First-principles data

Formula	Space group	Case	Theory	Remark	Average electron effective mass [m_0]
CH7F5N6O2S	P-1	at 3 GPa	mBEEF	-	6.55
monoclinic C10Cl4N4S4	P21/c	-	DFT-LDA	doubtful	4.44
1T-HfS2	P-3m1	+2% uniaxial strain along [0001]	HSE06+D3	-	0.58
triclinic In2GaBNP3	P1	biaxially strained by +2% in the (010) plane	r2SCAN meta-GGA	-	0.13
triclinic Zn2HgTe3	P1	under uniaxial strain of -1.2% in the [001] direction	DFT (PBEsol)	doubtful: the gap is so narrow that the bands may be inverted	0.08
chalcopyrite silver aluminum disulfide	-	-	HSE06 hybrid DFT	-	0.24
AsO	C2/c	at 3 GPa	r2SCAN+D3(BJ)	-	0.78
rhombohedral BaAl2GeO6	R-3	-	DFT-LDA	-	0.51
rhombohedral CaGeC2O6	R-3	-	r2SCAN meta-GGA	-	1.10
trigonal Cu2SrSe2	P-3m1	-	HSE03	-	0.15
NaAl2TaO6	R-3	-	BEEF-vdW	doubtful	1.99
monoclinic C2H9N11O8	C2/c	0.5 GPa	r2SCAN+rVV10	doubtful	5.42
InGaSTe	Ima2	-	MGGAC	-	0.35
monoclinic Cs2CdAsH	P21/m	-	r2SCAN meta-GGA	-	0.39
hexagonal LuHI2	P63/mmc	using the LaHI2 cell parameters	rev-vdW-DF2+SOC	-	0.77
rhombohedral CdGaSbS	R3m	-	r2SCAN meta-GGA	-	0.09
monoclinic SrAg2Te2	C2/c	-	HISS	-	0.22
orthorhombic AgRhGeS4	Imma	-	DFT (PBEsol)	-	0.43
natrochalcite-type RbH3Cu2S2O10	-	using the KH3Cu2S2O10 cell parameters	r2SCAN meta-GGA	doubtful	8.86
monoclinic Bi2SSe2	C2/m	-	DFT (PBEsol)	doubtful	0.15
NaLaZr2O6	R3	on the lattice of NaLaTi2O6	DFT (PBEsol)	-	1.90
C3H12AlN	R3m	at 2 GPa	optB88-vdW	doubtful	1.77
monoclinic C4S6	P21/c	biaxially strained by -2% in the (010) plane	TASK	doubtful	2.10
trigonal Na2MnF6	P-31m	-	HSE06 hybrid DFT	doubtful	3.34
monoclinic Al2TaNbO8	Cm	biaxially strained by -2% in the (100) plane	DFT (PBEsol)	-	1.57
monoclinic In3Ga3Al4P6As4	Cm	using the In3Ga3Al4P6Sb4 cell parameters	DFT (PBEsol)	-	0.04
tetragonal lanthanum orthoniobate (LaNbO4)	I41/amd	using the LuNbO4 cell parameters	r2SCAN meta-GGA	-	1.03
trippkeite copper(II) metaarsenite	-	-	r2SCAN+D3(BJ)	doubtful	2.86
monoclinic CaIn2SiO6	Cc	-	DFT (PBEsol)	-	0.34
rhombohedral lutetium sesquisulfide (Lu2S3)	R-3m	biaxially strained by +1% in the (0001) plane	HSE06+D3	-	0.58
rhombohedral Ag2InBiI6	R3	-	mBEEF	doubtful	0.42
rhombohedral Ca4N2HBr	R-3m	-	DFT (PBEsol)	-	0.76